First-principles data

r²SCAN+rVV10 gives bis(cyclopentadienyl)dimethylhafnium adsorbed on a full inhibitor layer of 3-hexyne (bound by hexyne → C6H9* + ½ H2; 2.7 per nm²), less one molecule per cell, on bare Cu(111) surface (1.48 nm² supercell) a closest approach of the molecule's H to any surface Cu atom of 2.87 Å, a h(Hf) of the precursor above the uppermost heavy atom of the unperturbed layer of 2.1 Å and a sum of the Bader net atomic charges over the adsorbed molecule of -0.03 e.
r²SCAN+rVV10 predicts that H2 adsorbed on Cu2O(100) with 5.6 bridging OH per nm² (a model of copper's native oxide), carrying the product of O-H* + MoOF4 → O-MoOF3* + HF (1.43 nm² supercell) (remark: the precursor's own reaction is doubtful) has a closest approach of the molecule's H to any surface Cu atom of 3.06 Å and a sum of the Bader net atomic charges over the adsorbed molecule of 0.00 e.